We ran HISS on a near-interface O vacancy in SiO2/4H-SiC(11-20) (at a depth of 4.7 Å in amorphous SiO2 from interface 2, 2-fold coordinated by Si) (remark: one site in one model; not converged with the cell's size; the same calculation in HSE06 missed its lab check) and found that its +2/0 trap level above the valence band edge of 4H-SiC is 1.29 eV.